According to GGA-PBE, PbGeSi14 (P-42m) has an elastic stiffness constant C44 of 65.03 GPa.
At the PET-MAD-S 1.6 (machine-learned potential) level, LiBiCl6 (R-3, no. 148) shows an elastic stiffness constant C44 of 10.61 GPa, a Poisson's ratio (Hill) of 0.228, a polycrystalline P-wave velocity of 2.881 km s⁻¹, an aggregate shear-wave velocity VS of 1.710 km s⁻¹ and a Debye temperature from elastic constants of 191.9 K.
According to GGA-PBE, Hg3SSeTe (P3m1, no. 156) (remark: doubtful) has an elastic stiffness constant C44 of 11.66 GPa, a Poisson's ratio (Hill) of 0.368, a polycrystalline P-wave velocity of 2.749 km s⁻¹, an aggregate shear-wave velocity VS of 1.256 km s⁻¹ and a Debye temperature from elastic constants of 133.5 K.
According to GGA-PBE, TiN (Fm-3m, no. 225) (in the HfN lattice) has an elastic stiffness constant C44 of 127.3 GPa, a Poisson's ratio (Hill) of 0.156, a polycrystalline P-wave velocity of 7.172 km s⁻¹, an aggregate shear-wave velocity VS of 4.578 km s⁻¹ and a Debye temperature from elastic constants of 659.6 K. In the lab, unstrained TiN (B1, Fm-3m) shows a Debye temperature of 636 K (calorimetric, computed per mole of metal atoms, not per mole of all atoms, low-temperature specific heat). In the lab, unstrained TiN (cubic, Fm-3m) shows a Poisson's ratio of 0.19.
According to PET-OMat-S (machine-learned potential), In4GaSb5 (R3m, no. 160) has an elastic stiffness constant C44 of 15.86 GPa.
According to MACE-MPA-0 (machine-learned potential), Ti2HfCN2 (P3m1, no. 156) has an elastic stiffness constant C44 of 185.3 GPa, a Poisson's ratio (Hill) of 0.238, a polycrystalline P-wave velocity of 7.846 km s⁻¹, an aggregate shear-wave velocity VS of 4.603 km s⁻¹ and a Debye temperature from elastic constants of 692.5 K.
According to PET-OMat-S (machine-learned potential), Mg2Cd2HgTe5 (P3m1) has an elastic stiffness constant C44 of 10.83 GPa.
At the GGA-PBE level, Pd (Fm-3m) shows an elastic stiffness constant C44 of 63.09 GPa. Experiment gives it a C44 of 71.73 GPa (fcc, single crystal, 300 K, adiabatic).
At the GGA-PBEsol level, HgZnSe2 (P63mc) shows an elastic stiffness constant C44 of 17.56 GPa, a Poisson's ratio (Hill) of 0.347, a polycrystalline P-wave velocity of 3.435 km s⁻¹, an aggregate shear-wave velocity VS of 1.664 km s⁻¹ and a Debye temperature from elastic constants of 189.3 K.
At the PET-OMat-S (machine-learned potential) level, YSc2Al2N5 (R-3m, no. 166) shows an elastic stiffness constant C44 of 115.0 GPa.
At the MACE-MPA-0 (machine-learned potential) level, Ba2SbNbO6 (P4/mmm, no. 123) shows an elastic stiffness constant C44 of 43.99 GPa, a Poisson's ratio (Hill) of 0.276, a polycrystalline P-wave velocity of 5.349 km s⁻¹, an aggregate shear-wave velocity VS of 2.975 km s⁻¹ and a Debye temperature from elastic constants of 395.2 K.
At the PET-MAD-S 1.6 (machine-learned potential) level, B2Te5 (I4/m, no. 87) shows an elastic stiffness constant C44 of 18.91 GPa, a Poisson's ratio (Hill) of 0.177, a polycrystalline P-wave velocity of 3.109 km s⁻¹, an aggregate shear-wave velocity VS of 1.948 km s⁻¹ and a Debye temperature from elastic constants of 212.3 K.